[DFT (r2SCAN)] Ag₂CuSbTe₄ [I-42m]: density of states within about 0.4 eV of the Fermi energy = 0.415 states/eV per atom
[DFT-PBEsol] Mg₂ScZn [P4mm], Cd_{Zn}, 1 in every 8 substituted: density of states within about 0.4 eV of the Fermi energy = 0.694 states/eV per atom
[DFT (LDA)] Ba₂IrGaN [P4/mmm], Cs_{Ba}, 1 in every 12 substituted: density of states within about 0.4 eV of the Fermi energy = 0.592 states/eV per atom
[optB86b-vdW] YRh₂GaSi [P4/nmm], Hf_{Y}, 1 in every 8 substituted: density of states within about 0.4 eV of the Fermi energy = 0.472 states/eV per atom
[optB88-vdW] awaruite (Ni₃Fe), Re_{Ni}, 1 in every 24 substituted: density of states within about 0.4 eV of the Fermi energy = 0.949 states/eV per atom, electron spin polarization in an energy window around E_F = -50.79 %, maximum site-projected spin moment = 2.783 Bohr magnetons
[hybrid DFT (HSE06)] Ge₇Si₅C₂ [R3m], Ga_{Ge} (site 7 of 7), 1 in every 21 substituted: density of states within about 0.4 eV of the Fermi energy = 0.070 states/eV per atom
[HSE06+D3(BJ)] AuSe6Br2 [P-1], Te substituting for Br, 1 in 6 (remark: doubtful: the average over energy may be far from the value at the Fermi level itself, and can even change the other way): density of states within about 0.4 eV of the Fermi energy = 0.174 states/eV per atom
[hybrid DFT (HSE06)] TaNb₂N₃ [P-3m1], O_{N} (site 4 of 4), 1 in every 24 substituted: density of states within about 0.4 eV of the Fermi energy = 0.107 states/eV per atom